Within DD-PBE0 on HSE06 geometries, interstitial F next to interstitial H in bixbyite In2O3 (Ia-3) (charge +1, spin 1/2, about C1 symmetry, nucleus: In with 6 O at 2.09 to 2.24 Å, 2.24 Å from the atom with the most spin) (remark: the defect's images may have set the spin's place) is found to have an indium-115 quadrupole coupling constant eQV_zz/h of 204 MHz and a spin-up minus spin-down electron count in the atom's Voronoi cell of -0.008 electrons.

Within r2SCAN on HSE06 geometries, vanadium (V, which isn't a vacancy) on Ga's site in InGaZnO4 (P2/m) (Ga and Zn ordered in rows, charge +1, spin 1/2, about Cs symmetry, nucleus: In with 6 O at 2.14 to 2.22 Å, 3.63 Å from the atom with the most spin, mean of 2 alike) (remark: the sign means little, as η is near 1) is found to have an indium-115 quadrupole coupling constant eQV_zz/h of 142 MHz.